Computed values

r²SCAN+D3(BJ) gives As₄O₃S [P1] (remark: doubtful: the cell and its end members may not have kept one structure) an excess enthalpy over a mechanical mixture of C2/m AsS and C2/m AsO of 33.02 meV atom⁻¹.

OFR2 gives As₂OS [P1̄] (remark: doubtful: it includes the strain energy of another functional's geometry) an excess enthalpy over a mechanical mixture of C2/m AsS and C2/m AsO of 21.18 meV atom⁻¹.